Simulation summary

transition state of the gas-phase reaction Hf(N(CH3)2)3Cp + Si(NH2)4 → Hf(N(CH3)2)2(NH2)Cp + Si(NH2)3(N(CH3)2), singlet path, step 1 of 2; second reactant: a molecular model of an amino group; surface modeled: silicon nitride by ωB97X-D3(BJ) => Si-N bond distance (bond that forms during the reaction) 3.23 Å, MBO of the Si–N bond that forms in the reaction 0.00